At the HSE06 on r2SCAN geometries level, an In atom (neighbours O at 2.14, 2.15, 2.18, 2.22, 2.31 and 2.52 Å; nearest metal Zn at 3.03 Å; 2.76 Å from the defect) at interstitial H (charge 0; as H on metal; nearest metals In at 2.0 Å, Ga at 2.1 Å, Ga at 2.7 Å, Ga at 2.7 Å and In at 2.8 Å) in amorphous InGaZnO₄ quenched at 3 K/ps (remark: a learned potential made the glass; the structure isn't a minimum in HSE06; this method's Ga and In couplings were 30 to 70% too small in two measured radicals; the isotropic part lacks core polarization; this form is never the stable one in HSE06) shows an isotropic ¹¹⁵In hyperfine coupling of -41.6 MHz, a principal ¹¹⁵In hyperfine value (smallest in size) of -40.6 MHz, a principal ¹¹⁵In hyperfine value (middle in size) of -41.3 MHz and a principal ¹¹⁵In hyperfine value (largest in size) of -42.8 MHz.